First-principles data

Crystal, Symmetry, Method, Result
hafnium zirconium boride (HfZrB4), #47, DFT-r2SCAN, number of electrons in occupied 5d states per Hf atom 3.0; occupied Hf 5d band center relative to the Fermi level -4.16 eV; number of electrons in occupied 4d states per Zr atom 3.0; occupied Zr 4d band center relative to the Fermi level -3.93 eV; number of electrons in occupied 2p states per B atom 2.5; occupied B 2p band center relative to the Fermi level -5.13 eV
thallium manganese plutonium selenide (Tl3Mn2PuSe6), #12, r2SCAN+rVV10, number of electrons in occupied 5f states per Pu atom 5.2; occupied Pu 5f band center relative to the Fermi level -1.48 eV; number of electrons in occupied 4p states per Se atom 4.6; occupied Se 4p band center relative to the Fermi level -2.70 eV
Tb5Ir4Ge10, P4/mbm, DFT-r2SCAN, number of electrons in occupied 4p states per Ge atom 2.8; occupied Ge 4p band center relative to the Fermi level -3.40 eV
alpha-metaboric acid (H3B3O6), -, r2SCAN+rVV10, number of electrons in occupied 1s states per H atom 0.4; mean energy of the filled hydrogen 1s states measured from the valence band edge -6.15 eV; number of electrons in occupied 2p states per B atom 1.1; mean energy of the filled boron 2p states measured from the valence band edge -4.31 eV; number of electrons in occupied 2p states per O atom 4.9; mean energy of the filled oxygen 2p states measured from the valence band edge -2.80 eV
beta-K2Hg3Ge2S8, -, r2SCAN+rVV10, number of electrons in occupied 4p states per Ge atom 2.2; number of electrons in occupied 3p states per S atom 4.8; mean energy of the filled sulfur 3p states measured from the valence band edge -2.41 eV
KCmSiSe4, P21, r2SCAN+rVV10, number of electrons in occupied 4p states per Se atom 4.6; mean energy of the filled selenium 4p states measured from the valence band edge -1.89 eV
KY2NbO6, C2/m, DFT-r2SCAN, number of electrons in occupied 2p states per O atom 4.9; mean energy of the filled oxygen 2p states measured from the valence band edge -1.93 eV
FeRh2Al8 intermetallic, #71, DFT-r2SCAN, number of electrons in occupied 3d states per Fe atom 7.0; occupied Fe 3d band center relative to the Fermi level -2.23 eV; number of electrons in occupied 4d states per Rh atom 8.5; occupied Rh 4d band center relative to the Fermi level -3.58 eV; number of electrons in occupied 3p states per Al atom 2.2; occupied Al 3p band center relative to the Fermi level -4.41 eV
potassium calcium nickel fluoride (K3CaNi2F9), #164, r2SCAN+U, number of electrons in occupied 3p states per K atom 6.0; mean energy of the filled potassium 3p states measured from the valence band edge -10.85 eV; number of electrons in occupied 3d states per Ni atom 8.1; mean energy of the filled nickel 3d states measured from the valence band edge -1.34 eV; number of electrons in occupied 2p states per F atom 5.8; mean energy of the filled fluorine 2p states measured from the valence band edge -2.44 eV
YSc2Al6 intermetallic, #191, DFT-r2SCAN, number of electrons in occupied 4d states per Y atom 2.5; occupied Y 4d band center relative to the Fermi level -2.21 eV; number of electrons in occupied 3d states per Sc atom 2.0; occupied Sc 3d band center relative to the Fermi level -1.67 eV; number of electrons in occupied 3p states per Al atom 2.3; occupied Al 3p band center relative to the Fermi level -3.06 eV
Pd4Zn3In2, C2/m, DFT-r2SCAN, number of electrons in occupied 4d states per Pd atom 9.5; occupied Pd 4d band center relative to the Fermi level -3.34 eV; number of electrons in occupied 3d states per Zn atom 10; occupied Zn 3d band center relative to the Fermi level -7.68 eV; number of electrons in occupied 5s states per In atom 1.3; occupied In 5s band center relative to the Fermi level -6.49 eV
barium palladium sulfide (BaPd2S4), #11, DFT-r2SCAN, number of electrons in occupied 5p states per Ba atom 6.0; mean energy of the filled barium 5p states measured from the valence band edge -12.59 eV; number of electrons in occupied 4d states per Pd atom 8.9; mean energy of the filled palladium 4d states measured from the valence band edge -2.49 eV; number of electrons in occupied 3p states per S atom 4.6; mean energy of the filled sulfur 3p states measured from the valence band edge -3.07 eV
LaSbAs2, #8, r2SCAN+rVV10, number of electrons in occupied 5d states per La atom 2.0; number of electrons in occupied 4f states per La atom 0.2; occupied La 4f band center relative to the Fermi level -1.57 eV; number of electrons in occupied 5s states per Sb atom 1.6; occupied Sb 5s band center relative to the Fermi level -9.62 eV; number of electrons in occupied 5p states per Sb atom 2.9
CsYUSe5, Cmcm, r2SCAN+rVV10, number of electrons in occupied 4p states per Se atom 4.5; mean energy of the filled selenium 4p states measured from the valence band edge -2.48 eV
MgMn2(PO4)2, #38, r2SCAN+U, number of electrons in occupied 3d states per Mn atom 5.2; mean energy of the filled manganese 3d states measured from the valence band edge -2.12 eV; number of electrons in occupied 3p states per P atom 1.1; mean energy of the filled phosphorus 3p states measured from the valence band edge -6.31 eV; number of electrons in occupied 2p states per O atom 5.1; mean energy of the filled oxygen 2p states measured from the valence band edge -4.11 eV
thallium lead indium bromide (Tl2Pb2InBr7), #44, r2SCAN+rVV10, number of electrons in occupied 6s states per Tl atom 2.0; mean energy of the filled thallium 6s states measured from the valence band edge -3.91 eV; number of electrons in occupied 6p states per Tl atom 0.8; number of electrons in occupied 6s states per Pb atom 2.0; mean energy of the filled lead 6s states measured from the valence band edge -6.85 eV; number of electrons in occupied 6p states per Pb atom 1.4
potassium thallium ruthenium chloride (KTlRuCl6), #5, r2SCAN+rVV10, number of electrons in occupied 3p states per K atom 6.0; mean energy of the filled potassium 3p states measured from the valence band edge -12.74 eV; number of electrons in occupied 6s states per Tl atom 1.9; mean energy of the filled thallium 6s states measured from the valence band edge -3.78 eV; number of electrons in occupied 6p states per Tl atom 0.8; number of electrons in occupied 4d states per Ru atom 6.3
Sc2Ti2SbAs, I4mm, DFT-r2SCAN, number of electrons in occupied 3d states per Sc atom 2.0; occupied Sc 3d band center relative to the Fermi level -1.73 eV; number of electrons in occupied 3d states per Ti atom 3.0; occupied Ti 3d band center relative to the Fermi level -1.51 eV; number of electrons in occupied 5s states per Sb atom 1.5; occupied Sb 5s band center relative to the Fermi level -10.30 eV
C12H14Cl2N2, #58, r2SCAN+rVV10, number of electrons in occupied 3p states per Cl atom 5.7; mean energy of the filled chlorine 3p states measured from the valence band edge -0.17 eV
C8H15NO2, #2, r2SCAN+rVV10, number of electrons in occupied 2p states per N atom 4.0; mean energy of the filled nitrogen 2p states measured from the valence band edge -6.74 eV
KYbO2, P63/mmc, DFT-r2SCAN, number of electrons in occupied 2p states per O atom 5.0; mean energy of the filled oxygen 2p states measured from the valence band edge -2.34 eV
Y3NiIn3Sn2 intermetallic, #189, DFT-r2SCAN, number of electrons in occupied 4d states per Y atom 2.1; occupied Y 4d band center relative to the Fermi level -2.32 eV; number of electrons in occupied 3d states per Ni atom 8.9; occupied Ni 3d band center relative to the Fermi level -1.97 eV; number of electrons in occupied 5s states per In atom 1.1; occupied In 5s band center relative to the Fermi level -6.17 eV
SnSeS, C2/m, r2SCAN+rVV10, number of electrons in occupied 5s states per Sn atom 1.2; mean energy of the filled tin 5s states measured from the valence band edge -7.63 eV; number of electrons in occupied 5p states per Sn atom 2.0; number of electrons in occupied 4p states per Se atom 4.4; mean energy of the filled selenium 4p states measured from the valence band edge -1.93 eV; number of electrons in occupied 3p states per S atom 4.6
PuAgSn intermetallic, #194, DFT-r2SCAN, number of electrons in occupied 6d states per Pu atom 2.5; occupied Pu 6d band center relative to the Fermi level -2.90 eV; number of electrons in occupied 5f states per Pu atom 5.4; occupied Pu 5f band center relative to the Fermi level -1.14 eV; number of electrons in occupied 4d states per Ag atom 9.7; occupied Ag 4d band center relative to the Fermi level -5.17 eV